Simulation summary

ωB97M-V//PBE0-D3(BJ) predicts that the gas-phase reaction GeF4 + H2O → GeF3(OH) + HF (remark: not checked against measurements; the barrier from the reactants' complex may be much higher) has a one-step activation enthalpy at 298 K relative to the separated reactants of 47.7 kJ/mol, a single-step activation free energy from separated reactants at 298 K and 1 bar of 88 kJ/mol, a single-step activation free energy from separated reactants at 500 K and 1 bar of 116 kJ/mol and a single-step activation free energy from separated reactants at 700 K and 1 bar of 144 kJ/mol. r²SCAN-D4//PBE0-D3(BJ) gives the gas-phase reaction V(NtBu)(NMe2)3 → V(NtBu)H(NMe2)2 + MeN=CH2 (remark: not checked against measurements) a one-step activation enthalpy at 298 K of 187.8 kJ/mol. PW6B95-D3(BJ)//ωB97X-D3(BJ) predicts that the gas-phase reaction between MoO$_2$Cl$_2$ and HCl yielding the addition product MoO(OH)Cl$_3$ (remark: not checked against measurements; part of the path wasn't followed, so the barrier may be higher) has an activation enthalpy at 298 K relative to the separated reactants on the singlet surface of 60.0 kJ/mol. ωB97M(2)//PBE0-D3(BJ) gives the gas-phase reaction CoCp(C2H4)2 + H2 → CoH(C2H4)2 + CpH (remark: not checked against measurements; the saddle lies below the separated products; far from the other functionals; the products need a change of spin; oxidative addition wasn't searched) a one-step activation enthalpy at 298 K relative to the separated reactants of 300.7 kJ/mol. r²SCAN-D4//ωB97X-D3(BJ) gives the gas-phase oxidative addition Ir(acac)(CO)2 + HCl → IrH(acac)Cl(CO)2 (acac: acetylacetonate) (remark: the same calculation in ωB97M-V missed its lab check on activation energies) an activation enthalpy at 298 K relative to the separated reactants on the singlet surface of 53.8 kJ/mol. r²SCAN-D4//ωB97X-D3(BJ) predicts that the gas-phase reaction CH3C(O)OH + SiH(OSiH3)3 → H2 + Si(OSiH3)3(OC(O)(CH3)) (second reactant: a molecular model of a hydride; surface modeled: silica) (remark: not checked against measurements) has an activation enthalpy at 298 K relative to the separated reactants on the singlet surface of 58.5 kJ/mol. ωB97M-V//PBE0-D3(BJ) gives the gas-phase reaction SnH3(nPr) → SnH4 + propene (remark: not checked against measurements) a one-step activation enthalpy at 298 K of 329.0 kJ/mol, an activation Gibbs energy ΔG‡ at 298 K and 1 bar for a single step of 329 kJ/mol, an activation Gibbs energy ΔG‡ at 500 K and 1 bar for a single step of 329 kJ/mol and an activation Gibbs energy ΔG‡ at 700 K and 1 bar for a single step of 327 kJ/mol. PBE0-D3(BJ)//ωB97X-D3(BJ) gives the gas-phase ligand exchange NbI5 + Si2H6 → NbHI4 + SiH3SiH2I (remark: not checked against measurements) an activation enthalpy at 298 K relative to the separated reactants on the singlet surface of 39.8 kJ/mol. r²SCAN-D4//PBE0-D3(BJ) gives the gas-phase reaction ZrCp(NMe2)3 + H2O → Zr(NMe2)3(OH) + CpH (remark: not checked against measurements; the barrier from the reactants' complex may be much higher) a one-step activation enthalpy at 298 K relative to the separated reactants of 54.6 kJ/mol. PBE0-D3(BJ)//ωB97X-D3(BJ) gives the vapor-phase ligand metathesis of MoOF$_4$ with SiH(CH$_3$)$_3$ giving MoH(O)F$_3$ and SiF(CH$_3$)$_3$ (remark: not checked against measurements; part of the path wasn't followed, so the barrier may be higher) an activation enthalpy at 298 K relative to the separated reactants on the singlet surface of 56.3 kJ/mol. ωB97M-V//PBE0-D3(BJ) gives the gas-phase reaction V(OEt)4 → V(OH)(OEt)3 + C2H4 (remark: not checked against measurements) a one-step activation enthalpy at 298 K of 258.7 kJ/mol, an activation Gibbs energy ΔG‡ at 298 K and 1 bar for a single step of 258 kJ/mol, an activation Gibbs energy ΔG‡ at 500 K and 1 bar for a single step of 257 kJ/mol and an activation Gibbs energy ΔG‡ at 700 K and 1 bar for a single step of 256 kJ/mol. PBE0-D3(BJ)//ωB97X-D3(BJ) gives the gas-phase formation of Ta(SiHCl$_2$)F$_4$ and HF from TaF$_5$ and SiH$_2$Cl$_2$ by silylation (remark: not checked against measurements; the saddle lies below the separated products) an activation enthalpy at 298 K relative to the separated reactants on the singlet surface of 158.0 kJ/mol. PBE0-D3(BJ)//ωB97X-D3(BJ) gives the gas-phase protolysis Rh(acac)3 + HCl → Rh(acac)2Cl + Hacac (Hacac: acetylacetone (enol), acac: acetylacetonate) (remark: the same calculation in ωB97M-V missed its lab check on activation energies) an activation enthalpy at 298 K relative to the separated reactants on the singlet surface of 91.3 kJ/mol. ωB97M(2)//PBE0-D3(BJ) gives the gas-phase reaction Al(C2H5)F2 → AlHF2 + C2H4 (remark: the same calculation in ωB97M-V missed its lab check on main-group barriers) a ΔH‡(298 K), single step of 171.3 kJ/mol. PW6B95-D3(BJ)//ωB97X-D3(BJ) gives the gas-phase reaction Hf(CH3)2Cp2 + SiH(OSiH3)3 → HfH(CH3)2Cp + Si(OSiH3)3(cyclo[CHCHCHCHCH]) (second reactant: a molecular model of a hydride; surface modeled: silica) (remark: not checked against measurements; the saddle lies below the separated products; another of the model's groups binds in the highest saddle, which may lie too low) an activation enthalpy at 298 K relative to the separated reactants on the singlet surface of 148.2 kJ/mol. ωB97M(2)//PBE0-D3(BJ) gives the gas-phase reaction Ti(NiPr2)(OMe)3 → Ti(NHiPr)(OMe)3 + propene (remark: not checked against measurements) a one-step activation enthalpy at 298 K of 281.5 kJ/mol.